First-principles data

crystal & system & theory & remark & avg. effective CN of Ge & avg. bond length (Ge) [Å] & average net Bader charge per Ge atom [e] & mean change of the bond vectors well away from the dopants [Å] \\
\hline
a free-standing (010) film of 6 cation layers cut from polar orthorhombic (Pca21) ZrO2 & polar axis c, 2×1 cell, bare, doped with 1 Ge for Zr per 54 Å² cell, dopants in the middle layers & r2SCAN+rVV10 & not checked against measurements & 4.9 & 1.851 & 2.47 & 0.15 \\